First-principles data

La₆Sn₂BiTe₃ in #12; r2SCAN+rVV10; resistivity times mean free path along worst axis 57.2 ×10⁻¹⁶ Ω m²
LaNi2Sb2 in P4/nmm; r2SCAN meta-GGA; resistivity times mean free path along worst axis 31.8 ×10⁻¹⁶ Ω m²
Sr₂NiAsN in #123; r2SCAN meta-GGA; resistivity times mean free path along worst axis 205 ×10⁻¹⁶ Ω m²
Mg2Ga8Al in P4/mmm; r2SCAN meta-GGA; resistivity times mean free path along worst axis 10.6 ×10⁻¹⁶ Ω m²
Mg₅ZnIn₈ in #82; r2SCAN meta-GGA; resistivity times mean free path along worst axis 21.8 ×10⁻¹⁶ Ω m²
Ni3Cu4Au2 in C2/m; r2SCAN meta-GGA; resistivity times mean free path along worst axis 13.8 ×10⁻¹⁶ Ω m²; spin polarisation of current 43 %
Sc₂Al in #194; r2SCAN meta-GGA; resistivity times mean free path along worst axis 20.3 ×10⁻¹⁶ Ω m²; spin polarisation of current 28 %
LaZrIr₂Al in #119; r2SCAN meta-GGA; resistivity times mean free path along worst axis 23.7 ×10⁻¹⁶ Ω m²